First-principles data

Formula  Symmetry  Method  Average electron effective mass [mₑ]
Ga4 In1 S7  Pmn21  r2SCAN+rVV10  3.60
NiMoO(PO4)2  Pnma  r2SCAN+U  4.30
Fr1 O8 S2 Tl1  R-3  r²SCAN  1.70
Ag2 F6 Sr1 Zn1  P21/c  r²SCAN  0.50
Dy2S3 (dysprosium(III) sulfide)  Pnma  r²SCAN  0.38
Ba2 Cu1 O1 P1  P21/m  r²SCAN  0.70
orthorhombic SiSe2  Ibam  r2SCAN+rVV10  0.69
La2YRhO6  P21/c  r²SCAN  1.20